DFT results

With PBEsol+DMFT, we obtain for LiPd2 (Fd-3m) a largest local d moment surviving at long times in the paramagnet of 0.042 μB and a max. instantaneous d moment of 0.651 μB.
With PBEsol+DMFT, we obtain for MnAl (manganese aluminum) (No. 51) a largest local d moment surviving at long times in the paramagnet of 2.247 μB and a max. instantaneous d moment of 2.755 μB.